{"formula": "indium monophosphide", "sg": "P42/mnm", "case": "(001) surface plane, d_slab = 14.6 Å", "xc": "DFT (r2SCAN)", "surface energy σ [J/m2]": 0.70, "experiment": "InP (F-43m): surface energy 0.86 J/m² ((110) face, fracture surface energy)"}
{"formula": "Sn2SiGe2", "sg": "Cm", "case": "P substituting for Ge (next to 1 Ge, 1 Si and 2 Sn), 12.5% P", "xc": "HISS", "mean density of states in a window of roughly ±0.4 eV centred on EF [states/eV per atom]": 0.220}
{"formula": "hexagonal Laves phase MgIr2", "xc": "optPBE-vdW", "remark": "doubtful: it includes the strain energy of another functional's geometry", "formation energy from the elements [eV/atom]": -0.30}
{"formula": "PtSSe", "sg": "R-3m", "case": "Rh substituting for Pt, 1 in 8", "xc": "r²SCAN+D3(BJ)", "lattice parameter a [Å]": 3.618, "lattice parameter c [Å]": 31.42, "mean distance between the dopant and its 6 nearest neighbours [Å]": 2.426, "relative change in volume per atom [%]": -2.266}
{"formula": "ZrTiV2N4", "sg": "R3m", "case": "Ni substitutional on vanadium (site 1 of 4), Ni doping level: 25%", "xc": "DFT (r2SCAN)", "near-EF spin polarization [%]": 25.83, "highest spin moment of any atom [μ_B]": 1.357}
{"formula": "Au4CuInSn6", "sg": "R3", "case": "neutral Au-site vacancy (site 4 of 4), 24-atom supercell, referenced to the pure elements", "xc": "PBEsol+D3(BJ)", "remark": "doubtful: it includes the strain energy of another functional's geometry", "formation energy E_f [eV]": 1.12}
{"formula": "TiSnPt2Se8", "sg": "P3m1", "case": "neutral Sn-on-Pt antisite (site 1 of 2), 36-atom supercell, referenced to the pure elements", "xc": "HSE06+D3(BJ)", "remark": "doubtful: it includes the strain energy of another functional's geometry", "formation energy E_f [eV]": -0.24}
{"formula": "MgPbSe2", "sg": "C2/m", "case": "(100) surface plane, d_slab = 10.1 Å", "xc": "DFT (r2SCAN)", "calculated smallest valence-to-conduction band gap at the same k-point [eV]": 0.856}
{"formula": "Ru5CuAl6", "sg": "Immm", "case": "neutral N interstitial, 24-atom cell", "xc": "DFT (r2SCAN)", "mean density of states in a window of roughly ±0.4 eV centred on EF [states/eV per atom]": 0.338}
{"formula": "CsPbBiCl6", "sg": "P312", "case": "(11-20) surface plane, d_slab = 7.3 Å", "xc": "hybrid DFT (HSE06)", "ionization potential [eV]": 7.43}
{"formula": "Sc2Mn3Al", "sg": "R-3m", "case": "Mg substitutional on Sc, 1/8 substitution", "xc": "DFT-LDA", "mean density of states in a window of roughly ±0.4 eV centred on EF [states/eV per atom]": 1.053}
{"formula": "IrIn3", "sg": "P42/mnm", "case": "Tl substituting for In (2-fold site), 1 in 24", "xc": "DFT-LDA", "mean density of states in a window of roughly ±0.4 eV centred on EF [states/eV per atom]": 0.339}
{"formula": "MgCd2HgSe4", "sg": "Pmm2", "case": "neutral Cd-on-Hg antisite, supercell of 32 atoms", "xc": "hybrid DFT (HSE06)", "calculated widest gap in the density of states around EF [eV]": 1.527, "calculated E_LUMO − E_HOMO [eV]": 1.527}
{"formula": "ScAuAg", "case": "(110) film, about 7 Å thick, with Cd for the outermost Ag", "xc": "optB88-vdW", "mean density of states in a window of roughly ±0.2 eV centred on EF [states/eV per atom]": 0.581}
{"formula": "orthorhombic PVO4", "sg": "Cmcm", "case": "neutral P-site vacancy, supercell of 36 atoms", "xc": "HSEsol", "remark": "not the ground state; doubtful", "calculated widest gap in the density of states around EF [eV]": 1.380}
{"formula": "TiTaWAl", "sg": "F-43m", "case": "Nb substitutional on Ti, 1/8 substitution", "xc": "DFT (PBEsol)", "ΔE_sub [eV]": 0.70}